First-principles data

α-Al$_{2}$O$_{3}$, N–Cu defect pair (N$_{\mathrm{O}}$–Cu$_{\mathrm{i}}$), charge +1, spin 1/2, about C1 symmetry, nucleus: N with 4 Al at 1.88 to 2.00 Å and 1 Cu at 1.90 Å, part of the defect, 1.9 Å from the atom with the most spin | r2SCAN on HSE06 geometries | ¹⁴N nuclear quadrupole coupling constant 2.18 MHz | Voronoi spin population of the atom 0.196 electrons